Simulation summary

Within HSE06 (relaxed in HSE06) + transition-state theory with r2SCAN prefactors, H interstitial in low-density amorphous InGaZnO₄ (5.53 g/cm³) (168-atom cell, configuration 5) (remark: a learned potential made the glass; the activation energy is too high, to judge by measurements) is found to have a log10 of the defect diffusion coefficient in cm²/s for charge state +1 at 100 °C of -21.5, a log10 of the defect diffusion coefficient in cm²/s for charge state +1 at 200 °C of -17.3, a log10 of the defect diffusion coefficient in cm²/s for charge state +1 at 300 °C of -14.6 and a log10 of the defect diffusion coefficient in cm²/s for charge state +1 at 400 °C of -12.7.